DFT results

According to DFT-LDA, a 5-layer stack of MoS2 in AbA BcB AbA BcB CaC stacking (atomic planes listed from the bottom, A/B/C for anions and a/b/c for cations) (remark: not checked against measurements; the LDA lacks long-range dispersion) has an interlayer binding energy (per interface) of 12.59 meV/Å².

According to DFT-LDA, a parallel-oriented WSe<sub>2</sub> bilayer during a lateral shift of its top layer from AbA BcB to AbA CaC stacking (atomic planes listed from the bottom, A/B/C for anions and a/b/c for cations) (remark: not checked against measurements; the LDA lacks long-range dispersion) has an interlayer binding energy of 12.55 meV/Å².

At the r2SCAN+rVV10 level, a 5-layer stack of BN in Ab Ca Ac Ba Ab stacking (atomic planes listed from the bottom, A/B/C for anions and a/b/c for cations) (remark: not checked against measurements) shows an interlayer binding energy (per interface) of 21.44 meV/Å², an electrostatic potential step (vacuum above minus below) of -245.9 mV and an out-of-plane 2D polarization (positive upward) of -2.177 pC/m.

At the r2SCAN+rVV10 level, AbA-BcB-CaC-AbA stacked 4-layer WS<sub>2</sub> (atomic planes listed from the bottom, A/B/C for anions and a/b/c for cations) (remark: not checked against measurements) shows an interlayer binding energy (per interface) of 22.20 meV/Å².

According to r2SCAN+rVV10, a 7-layer stack of H-MoTe2 in AbA BcB CaC AbA BcB CaC AbA stacking (sites lettered from the bottom, anions in capitals) (remark: not checked against measurements) has an interlayer binding energy (per interface) of 21.73 meV/Å², an electrostatic potential step (vacuum above minus below) of -317.7 mV and an out-of-plane 2D polarization (positive upward) of -2.813 pC/m.

At the r2SCAN+rVV10 level, a 3-layer stack of α-In2Se3 (fourfold side down) in AbBcA BcCaB CaAbC stacking (atomic planes listed from the bottom, A/B/C for anions and a/b/c for cations) (remark: not checked against measurements; rough, as the gap is nearly or fully closed) shows an interlayer binding energy (per interface) of 16.69 meV/Å², an electrostatic potential step (vacuum above minus below) of -2975.7 mV and an out-of-plane 2D polarization (positive upward) of -26.347 pC/m.

According to r2SCAN+rVV10, a vdW stack of 4 MoSe<sub>2</sub> monolayers in AbA/BcB/AbA/BaB registry (atomic planes listed from the bottom, A/B/C for anions and a/b/c for cations) (remark: not checked against measurements) has an interlayer binding energy (per interface) of 21.84 meV/Å², an electrostatic potential step (vacuum above minus below) of 0.6 mV and an out-of-plane 2D polarization (positive upward) of 0.005 pC/m.